A15 W3Si (Pm-3n) / DFT (r2SCAN) / calculated band gap E_g 0.00 eV; vs observed: band gap = 0 eV (A15, a metal, no gap)
Ag2Pd14Te9 (I4/m) / DFT (r2SCAN) / shear modulus G 35 GPa / Young's modulus E 94 GPa
Zn2TaN3 (Cmc21) / DFT (r2SCAN) / net magnetic moment μ 0.00 μB/atom
Gd2Os (I4/mmm) / r2SCAN+rVV10 / cell volume per atom 25.6 Å3/atom
YAlSe3 (P21/c), temperature: 300, grain: 20 / Boltzmann equation in r2SCAN / r2SCAN BTE lattice thermal conductivity at 300 K, averaged over x, y and z 0.90 W/(m K) / lattice thermal conductivity along the least conductive direction at 300 K (BTE, r2SCAN) 0.83 W/(m K) / ratio of maximum to minimum directional lattice thermal conductivity at 300 K from the Boltzmann transport equation with the r2SCAN functional 1.14 / mean fractional phonon linewidth at T = 300 K from r²SCAN Boltzmann transport calculations 2.23 % / off-diagonal share of the lattice thermal conductivity at 300 K from r2SCAN Boltzmann transport 29.52 % / direction-averaged κ_L (r2SCAN, 300 K, 20 nm grains) 0.622 W/(m K)
Ti3NbIr2 (Cmmm) / r2SCAN, from the optical spectrum / free-carrier plasma frequency ω_p 4.30 eV
Zr3ZnO (Cmcm) / DFT (r2SCAN) / shear modulus G 82 GPa / Young's modulus E 206 GPa
Te2SO7 (Pmn21) / r2SCAN+rVV10 / energy per unit area required to peel a layer from the bulk 45.6 meV/Å^2
calcite-type GaBO3 / DFT (r2SCAN) / high-frequency dielectric constant ε_∞ (r2SCAN) 3.46
PbTa3S6 (P63/mcm) / DFT (r2SCAN) / shear modulus G 45 GPa / Young's modulus E 112 GPa
Rh2Pt5 (C2/m) / DFT (r2SCAN) / theoretical density 18.73 g cm⁻³ / energy relative to the most stable decomposition products 4 meV atom⁻¹ / cohesive energy (E_coh) 5.63 eV/atom / density of states at the Fermi energy 1.24 per eV per atom
Sc2Ni3Be (P63/mmc) / DFT (r2SCAN) / theoretical density 5.81 g cm⁻³ / energy relative to the most stable decomposition products -2 meV atom⁻¹ / cohesive energy (E_coh) 4.78 eV/atom / density of states at the Fermi energy 0.59 per eV per atom
Sc4O (Cmce), (110) surface plane / DFT (PBEsol) / surface energy 1.33 J m-2
Ba2As (R-3m) / r2SCAN+rVV10 / B_0 13 GPa
Zr2ZnIn3 (I-4m2) / r2SCAN+rVV10 / cell volume per atom 20.6 Å3/atom
L21 ScNi2Al, (331) surface plane, without spin polarization / DFT (r2SCAN) / surface energy 1.82 J m-2
La4Te3 (Cmmm) / DFT (r2SCAN) / heat of formation -1.47 eV/atom
alpha-BiB3O6 (C2) / Boltzmann equation in the hybrid HSE06 / fractional contribution of the wave-like channel to κ_ph at T = 300 K (BTE, HSE06 force constants) 6.99 % / max-to-min anisotropy ratio of the phonon thermal conductivity at 300 K from HSE06 BTE calculations 4.34 / smallest principal value of the HSE06 BTE lattice thermal conductivity tensor at 300 K 1.50 W/(m K) / HSE06 average phonon linewidth-to-frequency ratio at 300 K 4.6 % / orientation-averaged phonon thermal conductivity at 300 K calculated with the HSE06 hybrid functional 3.71 W/(m K)
SrCuScTe3 (Cmcm) / DFT (r2SCAN) / r2SCAN λ_ep at a hole doping of 0.1 h⁺/atom 0.22 / logarithmic average phonon frequency ω_log at 0.1 holes per atom in r2SCAN 9.0 meV / superconducting T_c from an anisotropic r2SCAN calculation at a hole concentration of 0.1 per atom 0.0 K / r2SCAN superconducting transition temperature at a doping of 0.1 holes per atom 0.0 K
Li2RuO3 (C2/m) / time-dependent r2SCAN / main EELS peak energy (TDDFT) 24.7 eV
Ag2BeSnS4 (I-42m) / G0W0@r2SCAN, with spin-orbit coupling where it matters, at 300 K / valence-band density of states mass from G₀W₀ 1.40 m_e
Li3YAs2 (P-3m1) / DFT (r2SCAN) / theoretical density 4.12 g cm⁻³ / energy relative to the most stable decomposition products -6 meV atom⁻¹ / cohesive energy (E_coh) 3.59 eV/atom
Mo3S3Br (R-3) / DFT (r2SCAN) / heat of formation -0.81 eV/atom
melilite Sr2CoSi2O7 / r2SCAN+U / shear modulus G 43 GPa / Young's modulus E 112 GPa
Sc2MgN (P63/mmc) / DFT (r2SCAN) / theoretical density 2.99 g cm⁻³ / energy relative to the most stable decomposition products 49 meV atom⁻¹ / cohesive energy (E_coh) 4.70 eV/atom / density of states at the Fermi energy 0.51 per eV per atom
AgCuAl2Se4 (I-42m), (001) surface plane / DFT (r2SCAN) (remark: may be polar) / surface energy 1.07 J m-2
CaCu2O2 (Pnma) / an optimally tuned hybrid (PBE-based) / optimally tuned short-range exact-exchange fraction 27.7 % / second central moment of the Wannier function used in the tuning procedure 0.90 Å²
Mg2SnSiN4 (I-42m) / G0W0@r2SCAN, with spin-orbit coupling where it matters, at 300 K / valence-band density of states mass from G₀W₀ 3.98 m_e
TlCuF6 (R-3) / r2SCAN+U / calculated smallest valence-to-conduction band separation at the same k-point 2.27 eV
CuMg2V2O8 (P21/c) / Boltzmann equation in r2SCAN+U / proportion of κ_lat due to intermode phonon tunnelling at 300 K (Boltzmann transport, r²SCAN+U) 7.58 % / mean relative phonon linewidth at 300 K (BTE, r2SCAN+U) 1.57 %
Zn2AlO2N (Cmc21) / DFT (r2SCAN) / cell volume per atom 11.3 Å3/atom
MgZn2Te3 (Cc) / AMSET without the carriers' screening of phonons (r2SCAN's bands fitted to HSE06's, with spin-orbit coupling) / AMSET thermopower at n = 10¹⁹ cm⁻³ and T = 900 K -212 uV/K / inverse electron lifetime due to polar phonons in the impurity-free crystal at 900 K 83.9 per ps / Fröhlich scattering fraction for electrons in the impurity-free crystal at 900 K 92 %